DFT results

1. an N dangling bond (backed by two Si) with added H near the interface of Si3N4 on the polar faces of GaN, 1.8 Å into the amorphous Si3N4 from interface 2, the N face, (000-1), of GaN against Si3N4: HSE06 hybrid DFT (remark: one site in one model; a lower structure may be missing; not checked against measurements) H dissociation energy to an interstitial site 1.8 Å into a-Si<sub>3</sub>N<sub>4</sub>, midgap E<sub>F</sub> of GaN (positive if bound) 0.36 eV, E<sub>bind</sub>(H) referenced to H interstitial 1.8 Å deep in a-Si<sub>3</sub>N<sub>4</sub>, E<sub>F</sub> = E<sub>C</sub> of GaN, positive for binding 0.36 eV